Simulation summary

hexagonal YRu2Zn3 (space group P6/mmm, no. 191) was studied in DFT-HSE06, where its V/N equals 16.5 Å3/atom. hexagonal Rh3GaGe2 (space group P6/mmm, no. 191) was studied in DFT-PBEsol, where its lowest ω_opt(Γ) (< 0 if imaginary) equals -118.3 1/cm. Within DFT-HSE06, cubic YPtSn (space group F-43m, no. 216) (remark: without LO-TO splitting) is found to have a highest-frequency Γ mode without LO–TO splitting of 176 1/cm. CrCu2ZnN (space group P4/mmm) (-3% biaxial strain in the (001) plane) was studied in MACE-MPA-0 (machine-learned potential), where its strain energy per atom equals 13.93 meV per atom and its mean in-plane stress σ_∥ (positive = tensile) equals -6.904 GPa. Within DFT-r2SCAN, Ga4SbBi3 (space group P-43m) is found to have an E_f of -0.07 eV atom⁻¹. Within evGW0@r²SCAN, orthorhombic NaC (space group Immm, no. 71) is found to have a calculated VBM–CBM gap of 6.39 eV. Sb3SeS (space group Cmcm) was studied in DFT-r2SCAN (remark: doubtful: it includes the strain energy of another functional's geometry), where its E_f equals 0.13 eV atom⁻¹. tetragonal U2N2Te (space group I4/mmm, no. 139) was studied in PBEsol+SOC, where its near-Fermi-level density of states (DOS, window half-width ≈ 0.2 eV) equals 1.556 states/eV per atom, its maximum atom-resolved spin moment equals 1.575 Bohr magnetons and its largest orbital moment magnitude on any atom equals 1.747 Bohr magnetons.